Simulation summary

DyNi6Si4 in P-6m2 by r2SCAN, for the best-conducting or the mean polarisation (remark: above a zero of ε1 at 1.46 eV that is too damped to count) -> energy of the lowest plasmon for the best-conducting or the mean polarisation 18.55 eV
C40 NbSi2 in P6_222, #180 by r2SCAN, for the best-conducting or the mean polarisation (remark: above a zero of ε1 at 0.81 eV that is too damped to count) -> energy of the lowest plasmon for the best-conducting or the mean polarisation 20.38 eV
orthorhombic V5GaC2 in Immm, #71, wavelength: 633, thickness: 10 by r2SCAN, for the best-conducting or the mean polarisation (remark: above a zero of ε1 at 1.08 eV that is too damped to count) -> energy of the lowest plasmon for the best-conducting or the mean polarisation 22.05 eV
211 MAX phase Cr2AlC, wavelength: 633, thickness: 10 by PBEsol, for the best-conducting or the mean polarisation (remark: above a zero of ε1 at 1.64 eV that is too damped to count) -> energy of the lowest plasmon for the best-conducting or the mean polarisation 14.65 eV
rhombohedral Sn5SbTe4 in R-3m, #166 by r2SCAN+rVV10, for the best-conducting or the mean polarisation (remark: above a zero of ε1 at 0.68 eV that is too damped to count) -> energy of the lowest plasmon for the best-conducting or the mean polarisation 14.80 eV
orthorhombic SmSnBi in Cmcm, #63 by r2SCAN+rVV10, for the best-conducting or the mean polarisation (remark: above a zero of ε1 at 3.21 eV that is too damped to count) -> energy of the lowest plasmon for the best-conducting or the mean polarisation 13.96 eV
double perovskite Sr2MgOsO6 by r2SCAN, for the best-conducting or the mean polarisation -> energy of the lowest plasmon for the best-conducting or the mean polarisation 0.96 eV
orthorhombic HoNiSn in Pnma, #62 by r2SCAN, for the best-conducting or the mean polarisation (remark: above a zero of ε1 at 1.22 eV that is too damped to count) -> energy of the lowest plasmon for the best-conducting or the mean polarisation 14.82 eV
orthorhombic Ta2Nb10RhAu3 in Pmmm, #47 by r2SCAN, for the best-conducting or the mean polarisation -> energy of the lowest plasmon for the best-conducting or the mean polarisation 17.43 eV
tetragonal Sc4CoZn3 in P4/mmm, #123 by r2SCAN, for the best-conducting or the mean polarisation (remark: above a zero of ε1 at 1.25 eV that is too damped to count) -> energy of the lowest plasmon for the best-conducting or the mean polarisation 13.46 eV
trigonal La9Co2Pb3 in P-3m1, #164 by r2SCAN, for the best-conducting or the mean polarisation (remark: above a zero of ε1 at 1.11 eV that is too damped to count) -> energy of the lowest plasmon for the best-conducting or the mean polarisation 10.11 eV
tetragonal NpSb in P4/mmm, #123 by r2SCAN, for the best-conducting or the mean polarisation (remark: above a zero of ε1 at 2.47 eV that is too damped to count) -> energy of the lowest plasmon for the best-conducting or the mean polarisation 14.41 eV
orthorhombic Tb3Co2Ge3 in Cmcm, #63, wavelength: 633, thickness: 10 by r2SCAN, for the best-conducting or the mean polarisation (remark: above a zero of ε1 at 0.53 eV that is too damped to count) -> energy of the lowest plasmon for the best-conducting or the mean polarisation 15.79 eV
trigonal Y3Bi2Te in P-3m1, #164, wavelength: 1340, thickness: 10 by r2SCAN+rVV10, for the best-conducting or the mean polarisation (remark: above a zero of ε1 at 0.98 eV that is too damped to count) -> energy of the lowest plasmon for the best-conducting or the mean polarisation 15.25 eV
cubic YBi12O20 in I23, #197 by r2SCAN, for the best-conducting or the mean polarisation -> energy of the lowest plasmon for the best-conducting or the mean polarisation 0.48 eV
CaSc3Ni8 in R3m by r2SCAN, for the best-conducting or the mean polarisation -> energy of the lowest plasmon for the best-conducting or the mean polarisation 9.78 eV
La4MgTi3O12 in P-1 by r2SCAN, for the best-conducting or the mean polarisation (remark: above a zero of ε1 at 0.11 eV that is too damped to count) -> energy of the lowest plasmon for the best-conducting or the mean polarisation 1.01 eV
trigonal TlMo6O17 in P-3m1, #164 by r2SCAN, for the best-conducting or the mean polarisation (remark: above a zero of ε1 at 1.09 eV that is too damped to count) -> energy of the lowest plasmon for the best-conducting or the mean polarisation 1.97 eV
tetragonal Nb2Se in P4/nmm, #129 by r2SCAN+rVV10, for the best-conducting or the mean polarisation (remark: above a zero of ε1 at 0.85 eV that is too damped to count) -> energy of the lowest plasmon for the best-conducting or the mean polarisation 21.23 eV
tetragonal Sc4GeS3 in I4/mmm, #139 by r2SCAN, for the best-conducting or the mean polarisation (remark: above a zero of ε1 at 1.45 eV that is too damped to count) -> energy of the lowest plasmon for the best-conducting or the mean polarisation 18.77 eV
tetragonal Lu2CoGa8 in P4/mmm, #123, wavelength: 633, thickness: 10 by r2SCAN, for the best-conducting or the mean polarisation (remark: above a zero of ε1 at 1.38 eV that is too damped to count) -> energy of the lowest plasmon for the best-conducting or the mean polarisation 14.99 eV
hexagonal HfBe2 in P6/mmm, #191 by r2SCAN, for the best-conducting or the mean polarisation (remark: above a zero of ε1 at 1.20 eV that is too damped to count) -> energy of the lowest plasmon for the best-conducting or the mean polarisation 18.21 eV
hexagonal ScHfN in P-6m2, #187 by r2SCAN, for the best-conducting or the mean polarisation (remark: above a zero of ε1 at 0.31 eV that is too damped to count) -> energy of the lowest plasmon for the best-conducting or the mean polarisation 6.83 eV
monoclinic AgCuSnTe3 in P2_1/m, #11 by r2SCAN+rVV10, for the best-conducting or the mean polarisation (remark: above a zero of ε1 at 2.07 eV that is too damped to count) -> energy of the lowest plasmon for the best-conducting or the mean polarisation 15.27 eV